Computed values

| formula | space group | method | result |
|---|---|---|---|
| Nb5Mo4Mn | P4/mmm | r2SCAN meta-GGA | Nb 4d orbital occupancy per atom 4.2; centre of gravity of the occupied Nb 4d states with respect to the Fermi energy -2.15 eV; Mo 4d orbital occupancy per atom 5.3; centre of gravity of the occupied Mo 4d states with respect to the Fermi energy -2.04 eV; Mn 3d orbital occupancy per atom 5.7; centre of gravity of the occupied Mn 3d states with respect to the Fermi energy -2.16 eV |
| Mg3Ga11 | Immm | r2SCAN meta-GGA | Ga 4s orbital occupancy per atom 1.2; centre of gravity of the occupied Ga 4s states with respect to the Fermi energy -6.11 eV; Ga 4p orbital occupancy per atom 2.2; centre of gravity of the occupied Ga 4p states with respect to the Fermi energy -4.03 eV |